We ran r²SCAN+D3(BJ) on BaCsI3 [Pnma, No. 62] (remark: doubtful: it includes the strain energy of another functional's geometry) and found that its formation energy is -2.21 eV per atom.
We ran PBE on bismuth antimonate (BiSbO4) [Cmmm, No. 65] and found that its formation energy is -1.27 eV per atom.